{"compound": "Ag₂Al intermetallic", "space_group": "C2/c, monoclinic", "method": "DFT-PBEsol", "theoretical density [g/cm^3]": 8.351, "mean nearest-neighbour (NN) spacing [Å]": 2.767, "cell parameter a [Å]": 8.390, "b lattice parameter [Å]": 4.983, "c [Å]": 5.466, "lattice parameter β (conventional cell) [deg]": 122.4, "experimental value": "Ag2Al (Mg type (hP2), P63/mmc): density 8.12 g/cm³"}
{"compound": "zirconium tin sulfide (ZrSn₂S₆)", "space_group": "R3̄, rhombohedral", "method": "r²SCAN+D3(BJ)", "theoretical density [g/cm^3]": 4.136, "mean nearest-neighbour (NN) spacing [Å]": 2.568, "cell parameter a [Å]": 6.368, "c [Å]": 17.87, "S-site bond length averaged over the 3 nearest neighbours [Å]": 2.575}
{"compound": "Ti₃RuCN", "space_group": "Imm2, orthorhombic", "method": "DFT-r2SCAN", "theoretical density [g/cm^3]": 5.985, "mean nearest-neighbour (NN) spacing [Å]": 2.003, "cell parameter a [Å]": 4.164, "b lattice parameter [Å]": 4.181, "c [Å]": 8.626, "Ru-site bond length averaged over the 3 nearest neighbours [Å]": 2.072}
{"compound": "AuBS₂", "space_group": "I4̄2d, tetragonal", "method": "DFT-r2SCAN", "theoretical density [g/cm^3]": 7.048, "mean nearest-neighbour (NN) spacing [Å]": 2.092, "cell parameter a [Å]": 5.351, "c [Å]": 8.950, "Au-site bond length averaged over the 4 nearest neighbours [Å]": 2.498}
{"compound": "rubidium niobium oxide (RbNbO₃)", "space_group": "R3m, rhombohedral", "method": "DFT-HSE06", "theoretical density [g/cm^3]": 5.486, "mean nearest-neighbour (NN) spacing [Å]": 2.050, "cell parameter a [Å]": 5.774, "c [Å]": 7.120, "Rb-site bond length averaged over the 12 nearest neighbours [Å]": 2.897}
{"compound": "ZnSnF6", "space_group": "P312", "method": "DFT-r2SCAN", "theoretical density [g/cm^3]": 4.882, "mean nearest-neighbour (NN) spacing [Å]": 1.984, "cell parameter a [Å]": 4.969, "c [Å]": 4.742, "Zn-site bond length averaged over the 6 nearest neighbours [Å]": 2.027}
{"compound": "V2WMoSi4", "space_group": "Pmm2", "method": "DFT-PBEsol", "theoretical density [g/cm^3]": 7.468, "mean nearest-neighbour (NN) spacing [Å]": 2.517, "cell parameter a [Å]": 2.992, "b lattice parameter [Å]": 7.537, "c [Å]": 4.870, "W-site bond length averaged over the 12 nearest neighbours [Å]": 2.718}
{"compound": "Sr₂MgBN₃", "space_group": "P4/mmm, tetragonal", "method": "DFT-HSE06", "theoretical density [g/cm^3]": 3.780, "mean nearest-neighbour (NN) spacing [Å]": 1.996, "cell parameter a [Å]": 3.489, "c [Å]": 9.107, "Mg-site bond length averaged over the 6 nearest neighbours [Å]": 2.717}
{"compound": "Rb₂Li₂SiO₄", "space_group": "C2/m, monoclinic", "method": "DFT-r2SCAN", "theoretical density [g/cm^3]": 4.368, "mean nearest-neighbour (NN) spacing [Å]": 2.022, "cell parameter a [Å]": 11.50, "b lattice parameter [Å]": 3.098, "c [Å]": 6.263, "lattice parameter β (conventional cell) [deg]": 109.3}
{"compound": "Zr2S3Te", "space_group": "P3m1", "method": "r²SCAN+rVV10", "theoretical density [g/cm^3]": 4.532, "mean nearest-neighbour (NN) spacing [Å]": 2.621, "cell parameter a [Å]": 3.744, "c [Å]": 12.26, "mean first-shell distance at the Zr site [Å]": 2.568}
{"compound": "Na₂YAgI₂Br₄", "space_group": "P1, triclinic", "method": "DFT-PBEsol", "theoretical density [g/cm^3]": 4.164, "mean nearest-neighbour (NN) spacing [Å]": 2.760, "cell parameter a [Å]": 7.300, "b lattice parameter [Å]": 7.461, "c [Å]": 7.763, "average I nearest-neighbor distance [Å]": 2.779}
{"compound": "barium copper germanide (BaCuGe₃)", "space_group": "I4mm, tetragonal", "method": "DFT-PBEsol", "theoretical density [g/cm^3]": 6.798, "mean nearest-neighbour (NN) spacing [Å]": 2.670, "cell parameter a [Å]": 4.502, "c [Å]": 10.09, "Ba-site bond length averaged over the 18 nearest neighbours [Å]": 3.447}
{"compound": "hafnium titanium sulfide (HfTiS₄)", "space_group": "P2/m, monoclinic", "method": "HSE06+D3", "theoretical density [g/cm^3]": 4.624, "mean nearest-neighbour (NN) spacing [Å]": 2.442, "cell parameter a [Å]": 6.070, "b lattice parameter [Å]": 3.509, "c [Å]": 12.12, "lattice parameter β (conventional cell) [deg]": 99.36}
{"compound": "MoMn2Al", "space_group": "Fm-3m", "system": "-3% biaxial strain in the (001) plane", "method": "DFT-r2SCAN", "remark": "doubtful", "theoretical density [g/cm^3]": 6.803, "mean nearest-neighbour (NN) spacing [Å]": 2.646, "shortest center-to-vertex distance in the Mn coordination polyhedron [Å]": 2.646, "maximum first-shell bond length around manganese [Å]": 2.646, "lattice strain perpendicular to the (001) planes [%]": 4.333}
{"compound": "Hg2SiSe2S2", "space_group": "P1", "method": "DFT-r2SCAN", "theoretical density [g/cm^3]": 6.182, "mean nearest-neighbour (NN) spacing [Å]": 2.312, "cell parameter a [Å]": 5.564, "b lattice parameter [Å]": 5.610, "c [Å]": 6.794, "average S nearest-neighbor distance [Å]": 2.133}
{"compound": "Cu2ZrS3", "space_group": "C2/m", "method": "DFT-HSE06", "theoretical density [g/cm^3]": 4.530, "mean nearest-neighbour (NN) spacing [Å]": 2.303, "cell parameter a [Å]": 18.43, "b lattice parameter [Å]": 3.765, "c [Å]": 6.676, "lattice parameter β (conventional cell) [deg]": 95.46}
{"compound": "SbH", "space_group": "Aem2", "method": "rev-vdW-DF2", "theoretical density [g/cm^3]": 4.911, "b lattice parameter [Å]": 4.372}
{"compound": "Fe₄AsP", "space_group": "Imma, orthorhombic", "method": "DFT-PBEsol", "remark": "not the ground state", "theoretical density [g/cm^3]": 7.947, "mean nearest-neighbour (NN) spacing [Å]": 2.235, "cell parameter a [Å]": 4.886, "b lattice parameter [Å]": 4.921, "c [Å]": 11.45, "mean P–neighbor distance (9 nearest neighbors) [Å]": 2.360}
{"compound": "LiBa2AgP2", "space_group": "P-6m2", "method": "DFT-r2SCAN", "theoretical density [g/cm^3]": 4.835, "mean nearest-neighbour (NN) spacing [Å]": 2.866, "cell parameter a [Å]": 4.500, "c [Å]": 8.841, "P-site bond length averaged over the 3 nearest neighbours [Å]": 2.598}
{"compound": "Be₄Te₃O", "space_group": "Amm2, orthorhombic", "method": "DFT-r2SCAN", "theoretical density [g/cm^3]": 4.723, "mean nearest-neighbour (NN) spacing [Å]": 2.056, "cell parameter a [Å]": 3.813, "b lattice parameter [Å]": 9.183, "c [Å]": 8.733, "mean O–neighbor distance (4 nearest neighbors) [Å]": 1.898}
{"compound": "iron vanadium oxide (FeVO₄)", "space_group": "F222, orthorhombic", "method": "DFT-r2SCAN", "theoretical density [g/cm^3]": 4.328, "mean nearest-neighbour (NN) spacing [Å]": 1.876, "cell parameter a [Å]": 5.224, "b lattice parameter [Å]": 5.225, "c [Å]": 9.603, "V-site bond length averaged over the 6 nearest neighbours [Å]": 1.867, "experimental value": "FeVO4 (P-1): density 3.68 g/cm³"}
{"compound": "Ag₂In intermetallic", "space_group": "Cm, monoclinic", "method": "DFT-r2SCAN", "theoretical density [g/cm^3]": 9.581, "mean nearest-neighbour (NN) spacing [Å]": 2.895, "cell parameter a [Å]": 10.70, "b lattice parameter [Å]": 3.151, "c [Å]": 6.982, "lattice parameter β (conventional cell) [deg]": 103.2}
{"compound": "Na₂TlPBr₆", "space_group": "R3̄, rhombohedral", "method": "DFT-r2SCAN", "theoretical density [g/cm^3]": 3.817, "mean nearest-neighbour (NN) spacing [Å]": 2.734, "cell parameter a [Å]": 7.109, "c [Å]": 22.69, "Na-site bond length averaged over the 6 nearest neighbours [Å]": 2.949}
{"compound": "Cs₂TaOI₄Br", "space_group": "I4mm, tetragonal", "method": "DFT-r2SCAN", "theoretical density [g/cm^3]": 4.652, "mean nearest-neighbour (NN) spacing [Å]": 2.843, "cell parameter a [Å]": 8.079, "c [Å]": 11.49, "mean first-shell distance at the I site [Å]": 2.814}